{"compound": "monoclinic KNa3(O2)4", "space_group": "C2/m", "method": "r2SCANh", "enthalpy of formation [eV/atom]": -0.87}
{"compound": "trigonal Ti4RuGe", "space_group": "P3m1", "method": "r2SCAN meta-GGA", "enthalpy of formation [eV/atom]": -0.57}
{"compound": "monoclinic YSbSe4", "space_group": "Cm", "method": "r2SCAN+rVV10", "enthalpy of formation [eV/atom]": -1.03}
{"compound": "orthorhombic Ni2TeS2", "space_group": "Pmn2_1", "method": "r2SCAN+rVV10", "enthalpy of formation [eV/atom]": -0.28}
{"compound": "triclinic LaSc2Ge3", "space_group": "P-1", "method": "r2SCAN meta-GGA", "enthalpy of formation [eV/atom]": -0.85}
{"compound": "monoclinic Al5B3C6", "space_group": "Cm", "method": "r2SCAN meta-GGA", "enthalpy of formation [eV/atom]": -0.05}
{"compound": "Na6P4O10·4H2O", "space_group": "P-1", "method": "r2SCAN+rVV10", "enthalpy of formation [eV/atom]": -1.80}
{"compound": "monoclinic LaAlZrO5", "space_group": "P2_1/c", "method": "r2SCAN meta-GGA", "enthalpy of formation [eV/atom]": -3.60}
{"compound": "monoclinic BaCa2LaMnFeNb2O12", "space_group": "Cc", "method": "r2SCAN meta-GGA", "enthalpy of formation [eV/atom]": -2.95}
{"compound": "orthorhombic PtSi2P4", "space_group": "Pca2_1", "method": "r2SCAN+rVV10", "enthalpy of formation [eV/atom]": -0.31}
{"compound": "rhombohedral Be3B6C2", "space_group": "R-3c", "method": "r2SCAN meta-GGA", "enthalpy of formation [eV/atom]": 0.32}
{"compound": "monoclinic MgAlSb", "space_group": "Cm", "method": "r2SCAN+rVV10", "enthalpy of formation [eV/atom]": -0.27}
{"compound": "trigonal Ga5TiO4", "space_group": "P-3m1", "method": "r2SCAN meta-GGA", "enthalpy of formation [eV/atom]": -1.53}
{"compound": "NiBSb2", "space_group": "P-1", "method": "r2SCAN+rVV10", "enthalpy of formation [eV/atom]": -0.07}
{"compound": "triclinic Ga3CrTe6", "space_group": "P-1", "method": "r2SCAN+rVV10", "enthalpy of formation [eV/atom]": -0.34}
{"compound": "tetragonal Fe8Ge", "space_group": "I4/mmm", "method": "r2SCAN meta-GGA", "enthalpy of formation [eV/atom]": 0.04}
{"compound": "orthorhombic W2P5", "space_group": "Pnma", "system": "no spin", "method": "r2SCAN+rVV10", "enthalpy of formation [eV/atom]": -0.26}
{"compound": "LaRhH3", "space_group": "Pm-3m", "method": "r2SCAN meta-GGA", "enthalpy of formation [eV/atom]": -0.63}
{"compound": "Ba3ScInN4", "space_group": "C2/c", "method": "r2SCAN meta-GGA", "enthalpy of formation [eV/atom]": -0.89}
{"compound": "orthorhombic Cs3MgInSn3", "space_group": "P2_12_12_1", "method": "HSEsol", "enthalpy of formation [eV/atom]": -0.26}
{"compound": "Li5AsO", "space_group": "C2/m", "method": "r2SCAN+rVV10", "enthalpy of formation [eV/atom]": -1.30}
{"compound": "tetragonal Al2BiSb", "space_group": "I-42d", "method": "r2SCAN+rVV10", "enthalpy of formation [eV/atom]": -0.10}
{"compound": "TiVO4", "space_group": "C2221", "method": "r2SCAN+U", "enthalpy of formation [eV/atom]": -2.85}
{"compound": "SrFe5Ni4Si4", "space_group": "I4/mcm", "method": "r2SCAN meta-GGA", "enthalpy of formation [eV/atom]": -0.32}